Simulation summary

| compound | symmetry | system | theory | remark | result |
|---|---|---|---|---|---|
| PtCo₃Ni | R3m, No. 160 | +1.5% uniaxial strain along [010] | PET-OMat-S (machine-learned potential) | - | energy relative to the unstrained cell 2.334 meV/atom; uniaxial stress, positive in tension 3.955 GPa |
| Mg₂SnSe₄ | Fd3̄m, No. 227 | -0.8% biaxial strain in the (001) plane | DFT (PBEsol) | - | energy relative to the unstrained cell 0.565 meV/atom; mean in-plane stress, positive in tension -0.445 GPa |
| ZrTeSe₄ | C2/m, No. 12 | +3% biaxial strain in the (100) plane, other dimensions held | PET-OMat-S+D3(BJ) (machine-learned potential) | - | energy relative to the unstrained cell 16.59 meV/atom; mean in-plane stress, positive in tension 3.227 GPa |
| MgZnTe2 | Pmn21 | +3% uniaxial strain along [100] | DFT (PBEsol) | - | energy relative to the unstrained cell 3.635 meV/atom; uniaxial stress, positive in tension 1.341 GPa |
| SiTe (silicon monotelluride) | C2, No. 5 | +1% uniaxial strain along [100] | r2SCAN+D3(BJ) | - | energy relative to the unstrained cell 0.216 meV/atom; uniaxial stress, positive in tension 0.216 GPa |
| Sr₂Cu₃O₅ | Immm, No. 71 | -1.5% biaxial strain in the (001) plane | PET-MAD-S 1.6 (machine-learned potential) | - | energy relative to the unstrained cell 3.963 meV/atom; mean in-plane stress, positive in tension -3.531 GPa |
| Mo4Rh8Co3Ni | Cm | +2% biaxial strain in the (010) plane | MACE-MPA-0 (machine-learned potential) | - | energy relative to the unstrained cell 16.38 meV/atom; mean in-plane stress, positive in tension 9.135 GPa |
| tetragonal strontium tungstate | - | +1.5% uniaxial strain along [110] | DFT (PBEsol) | - | energy relative to the unstrained cell 0.853 meV/atom; uniaxial stress, positive in tension 1.325 GPa |
| Fe₆GaTl | P4/mmm, No. 123 | +0.75% biaxial strain in the (001) plane | DFT (LDA) | - | energy relative to the unstrained cell 0.550 meV/atom; mean in-plane stress, positive in tension 0.969 GPa |
| CuVO3 | Im-3 | -3% biaxial strain in the (001) plane, other dimensions held | DFT (r2SCAN) | doubtful | energy relative to the unstrained cell 35.17 meV/atom |
| CdSn₅Te₆ | C2/m, No. 12 | +3% biaxial strain in the (001) plane, other dimensions held | BEEF-vdW | - | energy relative to the unstrained cell 14.25 meV/atom; mean in-plane stress, positive in tension 2.163 GPa |
| Ruddlesden–Popper Sr₃Ti₂O₇ | - | +1.5% biaxial strain in the (100) plane | rigid-ion Morse (force field) | - | energy relative to the unstrained cell 3.938 meV/atom; mean in-plane stress, positive in tension 3.131 GPa |
| rhombohedral bismuth(III) selenide | - | +1% uniaxial strain along [11-20], other dimensions held | PET-OMat-S+D3(BJ) (machine-learned potential) | - | energy relative to the unstrained cell 0.732 meV/atom; uniaxial stress, positive in tension 0.800 GPa |
| ordered Ga₀.₆₂₅Al₀.₃₇₅As | R3m, No. 160 | -1% uniaxial strain along [11-20] | PET-MAD-S 1.6 (machine-learned potential) | - | energy relative to the unstrained cell 0.774 meV/atom; uniaxial stress, positive in tension -1.082 GPa |
| TiTaFeCo | F-43m | -2% biaxial strain in the (001) plane | MACE-MPA-0 (machine-learned potential) | - | energy relative to the unstrained cell 6.525 meV/atom; mean in-plane stress, positive in tension -3.667 GPa |
| BaCuO₂ (barium cuprate) | Cmmm, No. 65 | +1.6% uniaxial strain along [010], other dimensions held | hybrid DFT (HSE06) | - | energy relative to the unstrained cell 3.016 meV/atom; uniaxial stress, positive in tension 3.901 GPa |
| MgCuZn₂Se₄ | I4̄2m, No. 121 | +2% uniaxial strain along [100] | DFT (r2SCAN) | - | energy relative to the unstrained cell 0.720 meV/atom; uniaxial stress, positive in tension 0.459 GPa |
| α-Mg2V2O7 | P21/c | -3% uniaxial strain along [010], other dimensions held | r2SCAN+D3(BJ)-ATM | - | energy relative to the unstrained cell 6.147 meV/atom; uniaxial stress, positive in tension -5.744 GPa |
| AuRhO₂ | R3̄m, No. 166 | +5.4% shear strain between [1-100] and [0001] | DFT (r2SCAN) | - | energy relative to the unstrained cell 3.546 meV/atom; shear stress 1.663 GPa |
| Ru₈Si | I4/mmm, No. 139 | -2.4% uniaxial strain along [110] | PET-OMat-S (machine-learned potential) | - | energy relative to the unstrained cell 6.364 meV/atom; uniaxial stress, positive in tension -6.080 GPa |
| Ca₂PbCl₆ | P3̄1m, No. 162 | -0.75% biaxial strain in the (0001) plane | rev-vdW-DF2 | - | energy relative to the unstrained cell 0.581 meV/atom; mean in-plane stress, positive in tension -0.373 GPa |
| InAl5As3P3 | P3m1 | -2.25% uniaxial strain along [11-20] | GFN1-xTB (tight binding) | - | energy relative to the unstrained cell 2.656 meV/atom; uniaxial stress, positive in tension -1.769 GPa |
| Mg₂Ni₁₀As₃P | C2, No. 5 | -1.5% biaxial strain in the (010) plane | CHGNet 0.3.0 (machine-learned potential) | - | energy relative to the unstrained cell 1.549 meV/atom; mean in-plane stress, positive in tension -0.914 GPa |
| Hg₃Zn₅S₅Se₃ | P3m1, No. 156 | -1% biaxial strain in the (0001) plane | SOGGA | - | energy relative to the unstrained cell 1.588 meV/atom; mean in-plane stress, positive in tension -1.080 GPa |